Calculated properties

amorphous Al2O3 with 7.2 OH per nm², reaction C10H23OSi* + H* → C10H24OSi at a full inhibitor layer of (dimethylamino)dimethyl(octyl)silane (bound by SiMe2(nOct)(NMe2) + H* → SiC10H23* + C2H7N; 2.7 per nm²), 1.11 nm² cell
functional: rev-vdW-DF2//r²SCAN+rVV10
remark: r2SCAN+rVV10 missed its lab check on layers' densities and losses; crowded by its periodic images; one patch of a glass that a learned potential made; the slab has a lower form
barrier height: 0.32 eV

reaction Pt(MeCp)(CH2)(CH3)2* → Pt(MeCp)(CH3)2* + CH2* on Pt(111)
functional: harmonic transition-state theory on RPBE//rev-vdW-DF2
log10 k<sub>fwd</sub> (s⁻¹) at 200 °C: 10.2
log10 k<sub>fwd</sub> (s⁻¹) at 300 °C: 10.7
log10 k<sub>fwd</sub> (s⁻¹) at 400 °C: 11.0
lg(k<sub>rev</sub>/s⁻¹) at 300 °C, site-normalised, unit coverages: 5.6

unimolecular gas-phase decomposition of MnH(CO)<sub>4</sub> to MnH(CO)<sub>3</sub> + CO
functional: PBE0-D3(BJ)//ωB97X-D3(BJ)
remark: not checked against measurements; the double hybrid and the other functionals disagree; a ground state's spin is unsure
bond dissociation energy D_0: 1.46 eV

gas-phase dissociation TeMe(CF3) → TeMe + CF3
functional: PBE0-D3(BJ)//ωB97X-D3(BJ)
remark: not checked against measurements
bond dissociation energy D_0: 2.14 eV